Calculated properties

- Ga-Zn-O in the amorphous phase (Ga:Zn at. ratio 5:1), O atom (bonded to 3 Ga and 1 Zn at 1.89 to 2.07 Å), quenched, defect-free, sample ID 3: r²SCAN with semicore states (remark: such values missed their lab check; a learned potential made the glass; the sign means little, as η is near 1) ¹⁷O NMR quadrupolar coupling parameter C_Q -2.42 MHz
- amorphous In-Ga oxide (In:Ga = 1:5), O atom (bonded to 1 In and 2 Ga; 3.19 Å from the defect) at interstitial H (charge -1; as H on metal; nearest metals Ga at 1.5 Å, In at 2.5 Å, Ga at 2.8 Å, Ga at 2.9 Å and Ga at 3.2 Å): LAK on r²SCAN geometries (remark: such values missed their lab check; a learned potential made the glass; usually not the lowest form at this charge) ¹⁷O NMR quadrupolar coupling parameter C_Q 4.93 MHz
- In-Ga-O in the amorphous phase (In:Ga at. ratio 2:1), O atom (bonded to 2 In and 1 Ga; 2.45 Å from the defect) (the higher in coupling of 2 such) at interstitial H (charge -1; as H on metal; nearest metals Ga at 1.6 Å, In at 2.1 Å, Ga at 3.0 Å, Ga at 3.1 Å and Ga at 3.4 Å): HSE06 on r²SCAN geometries (remark: such values missed their lab check; a learned potential made the glass; usually not the lowest form at this charge) ¹⁷O NMR quadrupolar coupling parameter C_Q 5.73 MHz
- In-Zn-O in the amorphous phase (In:Zn at. ratio 5:1), O atom (bonded to 4 In; 2.63 Å from the defect) at an O vacancy holding one H (charge -1; as H on metal; the missing O was bonded to 3 In; nearest metals In at 1.8 Å, In at 2.1 Å, In at 2.4 Å, In at 3.4 Å and In at 3.6 Å): HSE06 on r²SCAN geometries (remark: such values missed their lab check; a learned potential made the glass; it may ionize in a larger cell; metals trap two of the electrons, and in HSE06 such forms are almost never as stable as charge +1) ¹⁷O NMR quadrupolar coupling parameter C_Q 2.90 MHz
- In-Ga-O in the amorphous phase (In:Ga at. ratio 1:1), O atom (bonded to 2 In and 1 Ga; 3.88 Å from the defect) at an O vacancy holding two H (charge +2; as one H on metal and a hydroxyl; the missing O was bonded to 2 In and 2 Ga; nearest metals Ga at 2.0 Å, In at 2.3 Å, Ga at 2.3 Å, In at 3.0 Å and In at 3.3 Å): HSE06 on r²SCAN geometries (remark: such values missed their lab check; a learned potential made the glass) ¹⁷O NMR quadrupolar coupling parameter C_Q 4.87 MHz
- amorphous phase of In-Ga-Zn-O with 1:3:2 cation stoichiometry, O atom (of a hydroxyl; neighbours Zn at 1.94 Å (which has 5 O), In at 2.13 Å (4 O); H at 0.977 Å; 0.98 Å from the defect) at interstitial H (charge -1; as a hydroxyl; nearest metals Zn at 2.3 Å, Zn at 2.4 Å, Ga at 2.6 Å, In at 2.6 Å and In at 3.0 Å): LAK on r²SCAN geometries (remark: such values missed their lab check; a learned potential made the glass; metals trap two of the electrons, and in HSE06 such forms are almost never as stable as charge +1) ¹⁷O NMR quadrupolar coupling parameter C_Q 5.93 MHz, electric-field-gradient (EFG) asymmetry η 0.79
- amorphous phase of In-Ga-Zn-O with 3:2:1 cation stoichiometry, O atom (bonded to 3 In and 1 Zn; 3.98 Å from the defect) at interstitial H (charge +1; as a hydroxyl; nearest metals Ga at 2.5 Å, In at 2.6 Å, In at 2.8 Å, In at 3.1 Å and In at 3.3 Å): LAK on r²SCAN geometries (remark: such values missed their lab check; a learned potential made the glass) ¹⁷O NMR quadrupolar coupling parameter C_Q -2.20 MHz
- amorphous In-Zn oxide (In:Zn = 1:3), O atom (bonded to 1 In and 3 Zn; 3.96 Å from the defect) at interstitial H (charge -1; as a hydroxyl; nearest metals Zn at 2.3 Å, Zn at 2.4 Å, Zn at 2.5 Å, Zn at 2.5 Å and Zn at 2.5 Å): LAK on r²SCAN geometries (remark: such values missed their lab check; a learned potential made the glass; it may ionize in a larger cell; metals trap two of the electrons, and in HSE06 such forms are almost never as stable as charge +1) ¹⁷O NMR quadrupolar coupling parameter C_Q -2.44 MHz
- amorphous phase of In-Ga-Zn-O with 2:3:1 cation stoichiometry, O atom (bonded to 2 In and 1 Ga; 2.69 Å from the defect) at interstitial H (charge -1; as H on metal; nearest metals Ga at 1.6 Å, In at 2.0 Å, Zn at 3.0 Å, Ga at 3.1 Å and In at 3.5 Å): HSE06 on r²SCAN geometries (remark: such values missed their lab check; a learned potential made the glass; usually not the lowest form at this charge; includes a lasting rearrangement of the glass) ¹⁷O NMR quadrupolar coupling parameter C_Q 5.71 MHz
- amorphous phase of In-Ga-Zn-O with 3:1:1 cation stoichiometry, O atom (bonded to 2 In, 1 Ga and 1 Zn; 2.55 Å from the defect) at an O vacancy holding one H (charge +1; as H on metal; the missing O was bonded to 2 In, 1 Ga and 1 Zn; nearest metals Ga at 1.7 Å, In at 2.2 Å, In at 2.3 Å, Zn at 2.7 Å and Ga at 3.2 Å): r2SCAN (remark: such values missed their lab check; a learned potential made the glass; includes a lasting rearrangement of the glass) ¹⁷O NMR quadrupolar coupling parameter C_Q 3.21 MHz, electric-field-gradient (EFG) asymmetry η 0.67
- In-Zn-O in the amorphous phase (In:Zn at. ratio 1:2), O atom (bonded to 1 In and 3 Zn; 2.70 Å from the defect) at an O vacancy with two H 4.3 Å away (charge 0; as two H on metals; the missing O was bonded to 4 In; the metals nearest to the vacant site are In at 2.2 Å, In at 2.7 Å, In at 2.7 Å, In at 2.9 Å and Zn at 3.0 Å): HSE06 on r²SCAN geometries (remark: such values missed their lab check; a learned potential made the glass; includes a lasting rearrangement of the glass) ¹⁷O NMR quadrupolar coupling parameter C_Q 2.75 MHz
- am-InGaZnO4, O atom (bonded to 2 In, 1 Ga and 1 Zn; 3.80 Å from the defect) at an O vacancy with one H 2.7 Å away (charge -1; as H on metal; the missing O was bonded to 1 In and 3 Zn; the metals nearest to the vacant site are In at 1.4 Å, Zn at 2.2 Å, Zn at 2.4 Å, Zn at 3.0 Å and In at 3.2 Å): HSE06 on r²SCAN geometries (remark: such values missed their lab check; a learned potential made the glass; metals trap two of the electrons, and in HSE06 such forms are almost never as stable as charge +1; includes a lasting rearrangement of the glass) ¹⁷O NMR quadrupolar coupling parameter C_Q 2.46 MHz
- In-Zn-O in the amorphous phase (In:Zn at. ratio 1:5), O atom (bonded to 1 In and 3 Zn; to 1 In and 2 Zn without the defect; 3.02 Å from the defect) at interstitial H (charge -1; as a hydroxyl; nearest metals Zn at 2.5 Å, Zn at 2.6 Å, Zn at 2.6 Å, Zn at 2.7 Å and In at 2.7 Å): r2SCAN (remark: such values missed their lab check; a learned potential made the glass; it may ionize in a larger cell; metals trap two of the electrons, and in HSE06 such forms are almost never as stable as charge +1; includes a lasting rearrangement of the glass) ¹⁷O NMR quadrupolar coupling parameter C_Q 1.73 MHz, electric-field-gradient (EFG) asymmetry η 0.74
- In-Ga-O in the amorphous phase (In:Ga at. ratio 3:1), O atom (bonded to 3 In; 2.62 Å from the defect) at interstitial H (charge -1; as H on metal; nearest metals In at 1.7 Å, In at 2.0 Å, In at 3.0 Å, In at 3.3 Å and In at 3.4 Å): HSE06 on r²SCAN geometries (remark: such values missed their lab check; a learned potential made the glass; usually not the lowest form at this charge) ¹⁷O NMR quadrupolar coupling parameter C_Q 5.25 MHz
- amorphous phase of In-Ga-Zn-O with 3:1:2 cation stoichiometry, O atom (bonded to 2 Ga and 2 Zn; 3.37 Å from the defect) at an O vacancy (charge +2; the missing O was bonded to 2 In, 1 Ga and 1 Zn; nearest metals In at 1.9 Å, Ga at 2.0 Å, In at 2.6 Å, In at 2.9 Å and Zn at 3.2 Å): r2SCAN (remark: such values missed their lab check; a learned potential made the glass; includes a lasting rearrangement of the glass) ¹⁷O NMR quadrupolar coupling parameter C_Q -3.23 MHz, electric-field-gradient (EFG) asymmetry η 0.30
- amorphous phase of In-Ga-Zn-O with 2:1:1 cation stoichiometry, O atom (bonded to 3 In and 1 Ga; 2.61 Å from the defect) at an O vacancy holding one H (charge -1; as H on metal; the missing O was bonded to 2 In and 1 Ga; nearest metals In at 2.0 Å, In at 2.1 Å, Ga at 2.1 Å, Zn at 2.7 Å and Zn at 3.2 Å): r2SCAN (remark: such values missed their lab check; a learned potential made the glass; it may ionize in a larger cell; metals trap two of the electrons, and in HSE06 such forms are almost never as stable as charge +1) ¹⁷O NMR quadrupolar coupling parameter C_Q -3.73 MHz, electric-field-gradient (EFG) asymmetry η 0.73
- In-Ga-O in the amorphous phase (In:Ga at. ratio 1:2), O atom (bonded to 2 In and 2 Ga; 3.28 Å from the defect) at interstitial H (charge +1; as a hydroxyl; nearest metals Ga at 2.5 Å, In at 2.6 Å, Ga at 2.7 Å, Ga at 2.8 Å and In at 3.2 Å): r2SCAN (remark: such values missed their lab check; a learned potential made the glass) ¹⁷O NMR quadrupolar coupling parameter C_Q 3.18 MHz, electric-field-gradient (EFG) asymmetry η 0.79
- amorphous phase of In-Ga-Zn-O with 2:1:3 cation stoichiometry, O atom (bonded to 2 In, 1 Ga and 1 Zn at 1.88 to 2.37 Å), quenched, defect-free, sample ID 3: LAK on r²SCAN geometries (remark: such values missed their lab check; a learned potential made the glass) ¹⁷O NMR quadrupolar coupling parameter C_Q 1.31 MHz
- amorphous phase of In-Ga-Zn-O with 10:1:1 cation stoichiometry, O atom (bonded to 3 In and 1 Ga; 2.90 Å from the defect) at an O vacancy holding two H (charge 0; as two H on metals; the missing O was bonded to 2 Ga and 1 Zn; nearest metals Ga at 1.6 Å, Ga at 2.1 Å, Zn at 2.1 Å, Ga at 3.2 Å and In at 3.5 Å): LAK on r²SCAN geometries (remark: such values missed their lab check; a learned potential made the glass; includes a lasting rearrangement of the glass) ¹⁷O NMR quadrupolar coupling parameter C_Q -1.91 MHz
- Ga-Zn-O in the amorphous phase (Ga:Zn at. ratio 1:2), O atom (bonded to 1 Ga and 2 Zn; 2.86 Å from the defect) at interstitial H (charge -1; as H on metal; nearest metals Ga at 1.6 Å, Zn at 2.9 Å, Zn at 3.1 Å, Ga at 3.2 Å and Zn at 3.4 Å): HSE06 on r²SCAN geometries (remark: such values missed their lab check; a learned potential made the glass; usually not the lowest form at this charge) ¹⁷O NMR quadrupolar coupling parameter C_Q 4.53 MHz
- amorphous Ga-Zn oxide (Ga:Zn = 1:1), O atom (bonded to 1 Ga and 3 Zn; 3.61 Å from the defect) at an O vacancy (charge +2; the missing O was bonded to 3 Ga; nearest metals Ga at 1.8 Å, Ga at 2.2 Å, Ga at 2.5 Å, Zn at 2.9 Å and Zn at 3.8 Å): HSE06 on r²SCAN geometries (remark: such values missed their lab check; a learned potential made the glass; includes a lasting rearrangement of the glass) ¹⁷O NMR quadrupolar coupling parameter C_Q -1.19 MHz
- amorphous phase of In-Ga-Zn-O with 1:4:1 cation stoichiometry, O atom (bonded to 2 In and 1 Ga; 2.81 Å from the defect) at an O vacancy holding one H (charge +1; as H on metal; the missing O was bonded to 3 Ga; nearest metals Ga at 1.7 Å, Ga at 1.9 Å, Ga at 2.4 Å, Ga at 3.6 Å and Ga at 3.8 Å): r2SCAN (remark: such values missed their lab check; a learned potential made the glass) ¹⁷O NMR quadrupolar coupling parameter C_Q 5.22 MHz, electric-field-gradient (EFG) asymmetry η 0.45
- amorphous phase of In-Ga-Zn-O with 1:2:1 cation stoichiometry, O atom (bonded to 3 Ga; 3.58 Å from the defect) at an O vacancy (charge +2; the missing O was bonded to 1 In, 1 Ga and 1 Zn; nearest metals Zn at 2.5 Å, In at 2.8 Å, Ga at 2.9 Å, Ga at 3.2 Å and Zn at 3.3 Å): HSE06 on r²SCAN geometries (remark: such values missed their lab check; a learned potential made the glass) ¹⁷O NMR quadrupolar coupling parameter C_Q 5.27 MHz
- Ga-Zn-O in the amorphous phase (Ga:Zn at. ratio 2:1), O atom (bonded to 3 Ga at 1.83 to 1.89 Å), quenched, defect-free, sample ID 6: r²SCAN with semicore states (remark: such values missed their lab check; a learned potential made the glass) ¹⁷O NMR quadrupolar coupling parameter C_Q 4.75 MHz